Calculated properties

Formula & Symmetry & System & Theory & Remark & Result \\
\hline
MnFe5Co2 & Cmm2 & (010) surface, 7.9 Å film & GGA-PBEsol & doubtful & ⟨d$_{NN}$⟩ 2.372 Å; vertical distance between the film's topmost and bottommost nuclei 5.994 Å; minimum interatomic distance 2.263 Å \\
gallium tantalate(010) surface & Pna2$_{1}$, orthorhombic & 9.3 Å film & r²SCAN & - & ⟨d$_{NN}$⟩ 1.895 Å; vertical distance between the film's topmost and bottommost nuclei 9.100 Å; minimum interatomic distance 1.811 Å \\
V$_{4}$CrMn$_{3}$(110) surface & P4/mmm, tetragonal & 8.0 Å film & r²SCAN & - & ⟨d$_{NN}$⟩ 2.407 Å; vertical distance between the film's topmost and bottommost nuclei 6.087 Å; minimum interatomic distance 2.344 Å \\
ordered Mg$_{0.5}$Cd$_{0.5}$S(010) surface & Pna2$_{1}$, orthorhombic & 8.1 Å film & HSE & - & ⟨d$_{NN}$⟩ 2.415 Å; vertical distance between the film's topmost and bottommost nuclei 6.482 Å; minimum interatomic distance 2.358 Å \\
Nb3MoRu2 & - & (010) film, about 13 Å thick ({110} on the underlying cubic axes), with Rh for the outermost Ru & GGA-PBEsol & - & ⟨d$_{NN}$⟩ 2.695 Å; out-of-plane distance between the outermost atoms 11.20 Å; substituent–host NN distance in the slab 2.630 Å \\
CsPtF$_{6}$(11$\bar{2}$0) surface & R$\bar{3}$m, rhombohedral & 4.0 Å film & r²SCAN & - & ⟨d$_{NN}$⟩ 2.042 Å; vertical distance between the film's topmost and bottommost nuclei 2.635 Å; minimum interatomic distance 1.892 Å \\
IrCo$_{2}$Al$_{4}$(0001) surface & R$\bar{3}$m, rhombohedral & 12.9 Å film & r²SCAN & - & ⟨d$_{NN}$⟩ 2.439 Å; vertical distance between the film's topmost and bottommost nuclei 11.43 Å; minimum interatomic distance 2.392 Å \\
MgZrTiO$_{5}$(100) surface & C2/m, monoclinic & 10.0 Å film & r²SCAN & - & ⟨d$_{NN}$⟩ 1.910 Å; vertical distance between the film's topmost and bottommost nuclei 9.432 Å; minimum interatomic distance 1.706 Å \\
WNi$_{2}$ & - & (110)-oriented slab, about 11 Å thick ({111} on the underlying cubic axes), with Co for the outermost Ni & GGA-PBEsol & - & ⟨d$_{NN}$⟩ 2.470 Å; out-of-plane distance between the outermost atoms 8.424 Å; substituent–host NN distance in the slab 2.437 Å \\
CmO$_{2}$(311) surface & Fm$\bar{3}$m, cubic & 9.7 Å film & GGA-PBEsol & - & ⟨d$_{NN}$⟩ 2.178 Å; vertical distance between the film's topmost and bottommost nuclei 8.605 Å; minimum interatomic distance 1.968 Å \\
Hf5In2 & - & (100) film, about 13 Å thick ({211} on the underlying cubic axes), with Nb for the outermost Hf & GGA-PBEsol & - & ⟨d$_{NN}$⟩ 2.917 Å; out-of-plane distance between the outermost atoms 10.31 Å; substituent–host NN distance in the slab 2.764 Å \\
RbAuSe(100) surface & Cmcm, orthorhombic & 13.5 Å film & HSE & - & ⟨d$_{NN}$⟩ 2.775 Å; vertical distance between the film's topmost and bottommost nuclei 10.52 Å; minimum interatomic distance 2.433 Å \\
CaNi$_{2}$O$_{5}$(100) surface & Pmmn, orthorhombic & 8.9 Å film & r²SCAN & - & ⟨d$_{NN}$⟩ 1.753 Å; vertical distance between the film's topmost and bottommost nuclei 7.977 Å; minimum interatomic distance 1.395 Å \\
IrCoAl$_{2}$ & - & (110)-oriented slab, about 10 Å thick, with Si for the outermost Al & GGA-PBEsol & - & ⟨d$_{NN}$⟩ 2.453 Å; out-of-plane distance between the outermost atoms 8.433 Å; substituent–host NN distance in the slab 2.405 Å \\
WPt$_{2}$Ge$_{3}$(110) surface & Pmc2$_{1}$, orthorhombic & 10.1 Å film & r²SCAN & - & ⟨d$_{NN}$⟩ 2.484 Å; vertical distance between the film's topmost and bottommost nuclei 9.944 Å; minimum interatomic distance 2.455 Å \\
Au$_{2}$In$_{2}$SnBi(11$\bar{2}$0) surface & R3m, rhombohedral & 4.6 Å film & r²SCAN & - & ⟨d$_{NN}$⟩ 2.797 Å; vertical distance between the film's topmost and bottommost nuclei 2.775 Å; minimum interatomic distance 2.756 Å \\
NiCu8 & I4/mmm & (001) surface, 3.6 Å film & r²SCAN & - & ⟨d$_{NN}$⟩ 2.432 Å; vertical distance between the film's topmost and bottommost nuclei 1.747 Å; minimum interatomic distance 2.408 Å \\
FePd$_{2}$Cu(100) surface & I4/mmm, tetragonal & 7.8 Å film & GGA-PBEsol & - & ⟨d$_{NN}$⟩ 2.563 Å; vertical distance between the film's topmost and bottommost nuclei 5.820 Å; minimum interatomic distance 2.530 Å \\
La$_{2}$Sc(10$\bar{1}$0) surface & R32, rhombohedral & 3.6 Å film & r²SCAN & - & ⟨d$_{NN}$⟩ 3.327 Å; vertical distance between the film's topmost and bottommost nuclei 2.206 Å; minimum interatomic distance 3.266 Å \\
Ta$_{3}$Al$_{2}$C(001) surface & P4$_{1}$32, cubic & 3.5 Å film & r²SCAN & - & ⟨d$_{NN}$⟩ 2.284 Å; vertical distance between the film's topmost and bottommost nuclei 2.580 Å; minimum interatomic distance 2.058 Å \\
Y2Pt6P & R-3m & (0001) surface, 22.7 Å film & r²SCAN & - & ⟨d$_{NN}$⟩ 2.484 Å; vertical distance between the film's topmost and bottommost nuclei 20.38 Å; minimum interatomic distance 2.340 Å \\
CoPt3Se8 & R-3m & sheet, 1 layer & r2SCAN+rVV10 & - & ⟨d$_{NN}$⟩ 2.430 Å; out-of-plane distance between the outermost atoms 2.749 Å; a-axis lattice constant 7.182 Å \\
ZrNbN(101) surface & P4/nmm, tetragonal & 9.1 Å film & r²SCAN & - & ⟨d$_{NN}$⟩ 2.163 Å; vertical distance between the film's topmost and bottommost nuclei 7.988 Å; minimum interatomic distance 2.077 Å \\
TiNi$_{3}$Zn$_{2}$(110) surface & P4/mmm, tetragonal & 7.7 Å film & r²SCAN & - & ⟨d$_{NN}$⟩ 2.446 Å; vertical distance between the film's topmost and bottommost nuclei 6.457 Å; minimum interatomic distance 2.372 Å \\